Calculated properties

Within HSE06-D3//r2SCAN+rVV10, ClF3 adsorbed on Si0.5Ge0.5(100)-(2×1), with one Cl on each dimer atom (coverage 0.82 per nm², reacted: split into Cl (on Si) and 3 × F (on Si), 3 Cl-F bonds opened) (remark: not checked against measurements; one random arrangement of the alloy; other products may be lower) is found to have a reactive adsorption energy relative to the gas-phase molecule (negative = exothermic) of -10.32 eV.